Calculated properties

Calculations on Ag₂Au₆Mn in C2/m (biaxially strained by +2.4% in the (100) plane) with DFT-PBEsol yield a net magnetization of 0.47 μ_B/atom.

With DFT (LDA), we obtain for PdMnSb₄ in P2/m (parallel spins) a net magnetization of 0.00 μ_B/atom.

With HSEsol, we obtain for CuIr in Pm3̄m a net magnetization of 0.57 μ_B/atom.

Calculations on GaCr₃C₂ in P6₃/mmc (ε_[112̄0] = -0.5%, uniaxial) with HSEsol yield a net magnetization of 0.99 μ_B/atom.

With DFT-PBEsol, we obtain for CrV2ZnN in P4/mmm (on the lattice of CrFe2ZnN) a net magnetization of 0.00 μ_B/atom.

Calculations on NiRuFe₈ in P3m1 with DFT (r2SCAN) yield a net magnetization of 2.28 μ_B/atom.

With PBEsol+SOC, we obtain for GaFeCr₂N in P4/mmm (biaxially strained by +2.4% in the (001) plane) a net magnetization of 0.28 μ_B/atom.

With optB86b-vdW, we obtain for Au4CoSn2S7 in C2 (remark: not the ground state) a net magnetization of 0.21 μ_B/atom.